First-principles data

At the PET-MAD-S 1.6 (machine-learned potential) level, InGeGaSe3 (Fmm2, No. 42) shows a volume of 23.1 Å³ per atom.

At the vdW-DF3-opt1 level, Cu3Au-type Ni$_{3}$Sn shows a density of states within about 0.2 eV of the Fermi level of 0.688 states/eV per atom and a mean Fermi velocity of 1.495 10⁵ m/s.

At the GGA-PBEsol level, B$_{5}$P$_{2}$AsSb$_{2}$ (R3m) shows a lowest optical phonon at the zone centre (negative if imaginary) of 74.04 cm⁻¹.

According to DFT-LDA, Nb4Cu (C2/m) has a density of states within about 0.2 eV of the Fermi level of 0.997 states/eV per atom.

At the HSE06 hybrid DFT level, D03-ordered triiron aluminide (+1% (001) biaxial strain) shows a volume of 12.5 Å³ per atom.

At the HSE06 hybrid DFT level, Na6H4IBr (C2/m) (remark: without LO-TO splitting) shows a top optical phonon of 774 cm⁻¹.

At the GGA-PBEsol level, In2Al2N3Sb (Pmm2) (remark: without LO-TO splitting) shows a top optical phonon of 703 cm⁻¹.

At the r2SCAN meta-GGA level, TaRu$_{5}$ (P$\bar{6}$2m) shows a density of 13.38 g/cm³, a mean distance to the nearest neighbour of 2.682 Å, a lattice constant a of 4.756 Å, a lattice constant c of 4.347 Å and a mean distance from the Ta site to its 12 nearest neighbours of 2.737 Å.

According to MS1, Sc2TiZn (P4/mmm) (remark: doubtful: it includes the strain energy of another functional's geometry) has an energy of formation of -0.13 eV per atom.

According to G0W0+BSE, AuNCO (Cmcm) has a binding energy of the lowest direct exciton of 0.813 eV.

According to r2SCAN+D3(BJ)-ATM, NaKInGaF$_{6}$ (F$\bar{4}$3m) (under +1.5% shear between [001] and [110]) has an energy relative to the unstrained cell of 0.140 meV/atom and a shear stress of 0.215 GPa.

At the HSE06 hybrid DFT level, AlTaO$_{4}$ (aluminum tantalate) (Cmmm) (in the GaTaO$_{4}$ lattice) shows a theoretical smallest direct gap of 3.488 eV.

According to GLLB-SC, SnCd$_{2}$Zn$_{3}$Te$_{6}$ (P3m1) has a mean electron mass of 0.76 electron masses.

At the SOGGA level, ScZrRuPt (F-43m) (+1% biaxial strain in the (001) plane) shows a lowest optical phonon at the zone centre (negative if imaginary) of 116.2 cm⁻¹.

According to GGA-PBEsol, LiZrRhSn (F$\bar{4}$3m) (-2.25% (001) biaxial strain) has an energy relative to the unstrained cell of 10.75 meV/atom and a mean in-plane stress, positive in tension of -4.636 GPa.

According to GGA-PBEsol, HfZr2SiO8 (I-42m) (at 15 GPa) has a lowest optical phonon at the zone centre (negative if imaginary) of 137.0 cm⁻¹, a mean electronic relative permittivity of 4.924, a long-wavelength refractive index (mean over directions) of 2.219 and a birefringence (extraordinary less ordinary index) of -0.071.